Computed values

HSE06+BSE run on rutile SnO2, uniaxial [110] strain of -4.5%, laterally clamped finished: index of refraction at 589 nm (excitons included) = 2.022 [experimental value: unstrained SnO2 (P42/mnm): refractive index = 2 (mean index)]
HSE06 run on Ta2ZrSi2C5 [#156] finished: density of electronic states g(E) within roughly 0.2 eV on either side of the Fermi level = 0.184 states/eV per atom
HSE06 run on Ca2PdIn intermetallic [#123] (remark: doubtful: the k-mesh, or the interpolation on it, may be too coarse) finished: lowest optical phonon frequency at Γ (imaginary shown as negative) = 70.95 cm⁻¹
r2SCAN run on sodium palladium oxide (Na2Pd3O4) [#71], uniaxially strained by -1% along [001] finished: strain energy Es = 0.444 meV/atom, σ_uniaxial (tensile > 0) = -1.163 GPa